In3NaP2S2 [P-4m2] | GGA-PBEsol | volume 26.1 Å3/atom
Al3AgY4 [I4/mmm] | GGA-PBEsol | elastic modulus C33 87.75 GPa | elastic modulus C44 60.80 GPa | VRH Poisson's ratio 0.289 | isotropic aggregate VP 4.849 km s⁻¹ | transverse elastic wave velocity in the polycrystal 2.639 km s⁻¹ | Debye temperature ΘD from the average sound velocity 308.3 K